{"formula": "Pd2Pt", "sg": "I4/mmm, tetragonal", "xc": "r2SCAN", "formation energy [eV/atom]": -0.02}
{"formula": "Na2PdH6", "sg": "Fm-3m, cubic", "xc": "r2SCAN", "formation energy [eV/atom]": -0.24}
{"formula": "La2Pd4Pt2P", "sg": "I4/mmm, tetragonal", "xc": "r2SCAN", "formation energy [eV/atom]": -0.94}
{"formula": "Ra2CrPaO6", "sg": "Fm-3m, cubic", "xc": "r2SCAN+U", "formation energy [eV/atom]": -3.27}
{"formula": "Sr2Pt4AuIn3", "sg": "P-4m2, tetragonal", "xc": "r2SCAN", "formation energy [eV/atom]": -0.72}
{"formula": "Cs2TlIF2", "sg": "P4/mmm, tetragonal", "xc": "r2SCAN+rVV10", "formation energy [eV/atom]": -2.16}
{"formula": "Cs8HBr4Cl3", "sg": "R-3m", "xc": "r2SCAN+rVV10", "formation energy [eV/atom]": -1.90}
{"formula": "BaAu(HF2)F4", "sg": "P-1, triclinic", "xc": "r2SCAN", "formation energy [eV/atom]": -2.37}
{"formula": "Cs2SrThSe4", "sg": "P2/m", "xc": "r2SCAN+rVV10", "formation energy [eV/atom]": -1.97}
{"formula": "Mg2HfSnO6", "sg": "R3, rhombohedral", "xc": "r2SCAN", "formation energy [eV/atom]": -2.87}
{"formula": "LaIn3Te4", "sg": "R-3m, rhombohedral", "xc": "r2SCAN+rVV10", "formation energy [eV/atom]": -0.77}
{"formula": "C4H8N2OS", "sg": "P2_1/c, monoclinic", "xc": "r2SCAN+rVV10", "formation energy [eV/atom]": -0.30}
{"formula": "Sr3Th2PuN6", "sg": "C2/m, monoclinic", "xc": "r2SCAN", "formation energy [eV/atom]": -1.45}
{"formula": "Mg6RhCu5", "sg": "Cmmm", "xc": "r2SCAN", "formation energy [eV/atom]": -0.14}
{"formula": "Mo13O33", "sg": "P1, triclinic", "xc": "r2SCAN+U", "formation energy [eV/atom]": -1.92}
{"formula": "VCrPd", "sg": "P4/nmm, tetragonal", "xc": "r2SCAN", "formation energy [eV/atom]": -0.11}